First-principles data

r2SCAN meta-GGA run on rhombohedral HfTi3N4 (R-3m), O atom occupying a N lattice site (O_N) (next to 3 Hf and 3 Ti), 1 in 16 finished: D(E) averaged from about 0.4 eV below to about 0.4 eV above EF = 0.385 states/eV per atom
DFT (PBEsol) run on orthorhombic HfNiSi2 (Pmn21) finished: D(E) averaged from about 0.4 eV below to about 0.4 eV above EF = 0.308 states/eV per atom
SCAN run on C15 HfFe2 (Fd-3m), Mn substituting for Fe, 25% Mn finished: D(E) averaged from about 0.4 eV below to about 0.4 eV above EF = 0.596 states/eV per atom, spin polarization near the Fermi level = 4.09 %, total spin moment ms of the cell = 7.175 μB, largest local spin magnetic moment μ_spin = 2.596 μB
DFT (PBEsol) run on ε-zirconium(II) hydride (I4/mmm), N atom occupying a H lattice site (N_H), 1 in 32 finished: D(E) averaged from about 0.4 eV below to about 0.4 eV above EF = 0.278 states/eV per atom
DFT (PBEsol) run on tetragonal BaPtSi3 (I4mm), neutral native Pt interstitial (Pt_i), 25-atom cell finished: D(E) averaged from about 0.4 eV below to about 0.4 eV above EF = 0.310 states/eV per atom
GFN1-xTB (tight binding) run on trigonal Ge5Si2C (P3m1), neutral antisite Ge on the C sublattice (Ge_C), under -0.5% of biaxial strain in the (0001) plane (on the ordered crystal's own axes), 32-atom cell finished: D(E) averaged from about 0.4 eV below to about 0.4 eV above EF = 0.166 states/eV per atom
DFT (PBEsol) run on MnP-type PdGe (Pnma), (010) surface, 5.3 Å film finished: D(E) averaged from about 0.4 eV below to about 0.4 eV above EF = 0.439 states/eV per atom
LAK run on hexagonal Be2YN2Br (P-6m2), Te atom occupying a Br lattice site (Te_Br), 1 in 4 (remark: doubtful: the average over energy may be far from the value at the Fermi level itself, and can even change the other way) finished: D(E) averaged from about 0.4 eV below to about 0.4 eV above EF = 0.246 states/eV per atom
DFT (PBE) run on ZnSnN2 (P-6m2) finished: D(E) averaged from about 0.4 eV below to about 0.4 eV above EF = 0.122 states/eV per atom
AM05 run on cubic PtZn2 (Fm-3m), neutral N at an interstitial site (N_i), 24-atom cell finished: D(E) averaged from about 0.4 eV below to about 0.4 eV above EF = 0.304 states/eV per atom
DFT (PBE) run on tetragonal AgAl3 (P4/mmm), under -1% of biaxial strain in the (001) plane finished: D(E) averaged from about 0.4 eV below to about 0.4 eV above EF = 0.344 states/eV per atom
r2SCAN meta-GGA run on hexagonal close-packed aluminium finished: D(E) averaged from about 0.4 eV below to about 0.4 eV above EF = 0.376 states/eV per atom
r2SCAN meta-GGA run on rock-salt titanium monocarbide (Fm-3m), Hf atom occupying a Ti lattice site (Hf_Ti), 1 in 16 finished: D(E) averaged from about 0.4 eV below to about 0.4 eV above EF = 0.134 states/eV per atom
DFT (PBE) run on orthorhombic Ni5AgIn6 (Pmmm), Cd atom occupying an In lattice site (Cd_In) (next to 2 Ag and 4 Ni), 8.33% Cd finished: D(E) averaged from about 0.4 eV below to about 0.4 eV above EF = 0.546 states/eV per atom
DFT (PBEsol) run on hexagonal TaNb2N3 (P-6m2), W atom occupying a Ta lattice site (W_Ta), 1 in 4 finished: D(E) averaged from about 0.4 eV below to about 0.4 eV above EF = 0.097 states/eV per atom
DFT (PBEsol) run on trigonal AgAl (P3m1), Pb atom occupying an Ag lattice site (Pb_Ag) (site 1 of 4), 1 in 16 finished: D(E) averaged from about 0.4 eV below to about 0.4 eV above EF = 0.355 states/eV per atom